Calculated properties

| Compound | Space group | Case | Method | Remark | Result |
|---|---|---|---|---|---|
| beta-Si3N4 | - | Rh_i defect, charge +2, spin 1/2, about Ci symmetry, nucleus: Si with 4 N at 1.72 to 1.76 Å, 3.5 Å from the atom with the most spin, mean of 2 alike | HSE06 | - | Voronoi spin population of the atom 0.002 electrons; atomic d spin population ρd (PAW sphere) 0.001 electrons |
| (V_O + N) near the interface of amorphous SiO2 with overlying orthorhombic Hf0.5Zr0.5O2(100) | - | 0.7 Å deep in the o-phase Hf0.5Zr0.5O2, relative to interface 1 | r2SCAN | one site in one model; a lower state of another sort isn't counted; the defect moves or rebonds away from this site; includes a wider rearrangement of the stack; its depth differs with its charge; not checked against measurements | binding energy (positive if bound) relative to a free N atom (Fermi level at the VBM of orthorhombic Hf0.5Zr0.5O2) 5.83 eV |
| the gas-phase oxidative addition Rh(CH2CHCH2)(CO) + N2H4 → Rh(CH2CHCH2)(NH2)2(CO) | - | - | CCSD(T)//ωB97X-D3(BJ) | the same calculation in ωB97M-V missed its lab check on activation energies; spin-contaminated; its basis overbinds saddles with such heavy atoms, so the barrier is probably too low | ΔH‡ (298 K, singlet path, vs. separated reactants) 36.4 kJ/mol |
| wurtzite AlN | P63mc, No. 186 | Zn_Al–S_N, charge +1, spin 1/2, about Cs symmetry, nucleus: N with 3 Al at 1.91 Å and 1 Zn at 2.14 Å, with the most spin | HSE06 | - | nitrogen-14 hyperfine interaction tensor eigenvalue closest to zero -12.1 MHz; intermediate-magnitude principal value of the ¹⁴N hyperfine tensor -12.1 MHz; principal ¹⁴N hyperfine coupling constant of largest magnitude 73.8 MHz; core spin-polarisation contribution to the ¹⁴N Fermi contact term -28.6 MHz |
| Cu(P(CH3)3) adsorbed on Al/Cu-terminated θ-CuAl2(101) | - | - | rev-vdW-DF2 | - | d(Cu_ads–Al_surf), shortest 2.43 Å; nearest-neighbour distance from adsorbate Cu to surface Cu 2.60 Å; r(Cu–P) within the adsorbate 2.25 Å; r(C–P) within the adsorbate 1.83 Å |
| Si(100)-2×1 surface with one OH and one H per dimer and all OH groups aligned on one side of the row | - | reaction O-H* + Si2Cl6 → O-Si(SiCl3)Cl2* + HCl (first ligand exchange; SiCl3 = trichlorosilyl), simulation cell of area 1.18 nm² | r2SCAN+rVV10 | - | saddle-point distance R(H···Cl) of the bond formed in the reaction 1.97 Å; saddle-point distance R(Si···O) of the bond formed in the reaction 1.76 Å; saddle-point distance R(O···H) of the bond broken in the reaction 1.00 Å; saddle-point distance R(Si···Cl) of the bond broken in the reaction 2.45 Å |
| SiOCN (amorphous, 11 at% H, model formula Si40O40N18C10H14) | - | reaction Si-C + H2S → Si-SH + H-C of one molecule with one Si-C bond, at one 1.88 Å bond picked as typical, with the attacked Si bonded to 2 O, 1 N and 1 C, and the leaving C to 2 H and 2 Si at angles of 106°, 106° and 129° to the bond, at the transition state | r2SCAN+rVV10 | the glass is a bond-switching model | partial-Hessian imaginary frequency (remaining host atoms fixed) 774 1/cm; leaving-group distance d(Si–C_lg) at the attacked Si 2.19 Å; internuclear distance r between the attacked silicon and the sulfur of the attacking molecule 2.62 Å; separation between the incoming molecule's S and the transferred H 1.74 Å; distance of the transferred hydrogen atom from the leaving carbon atom 1.28 Å |
| InGaZnO4 (amorphous) | - | reaction Zn-O + NH3 → Zn-NH2 + H-O of one molecule with one Zn-O bond, for one 1.97 Å bond taken as typical, with O (coordinated to 1 Zn and 3 In, at 92°, 115° and 139° to the bond) displaced from the attacked Zn (5-fold coordinated by O) | transition-state theory on r2SCAN+rVV10 | not checked against measurements; a learned potential made the glass; other bonds change too; may be several orders of magnitude too high; the search is unsure in glasses with a metal; the attacked bond doesn't fully break; no tunnelling or back reaction | log10 of the reaction rate per bond in s⁻¹ at 25 °C, in equilibrium with the gas at 1 bar -26.0 |